Simulation summary

Formula	System	Functional	Remark	Quadrupole coupling C_Q of ¹¹⁵In [MHz]	Field-gradient asymmetry η
glassy InGaZnO4	In atom (bonded to 6 O; to 5 O without the defect; 2.84 Å from the defect) at interstitial H (charge -1; as a hydroxyl; nearest metals Ga at 2.4 Å, Ga at 2.5 Å, Ga at 2.7 Å, In at 2.8 Å and Ga at 2.9 Å)	r²SCAN	such values missed their lab check, which had only other elements; a learned potential made the glass; it may ionize in a larger cell; metals trap two of the electrons, and in HSE06 such forms are almost never as stable as charge +1	-200	0.39